ZrGeO4 (I41/a) was studied in HSEsol, where its isotropic shear modulus equals 105 GPa, its isotropic Young's modulus equals 275 GPa, its isotropic Poisson's ratio equals 0.313, its elastic constant C11 equals 449 GPa, its elastic constant C12 equals 192 GPa and its elastic constant C13 equals 151 GPa.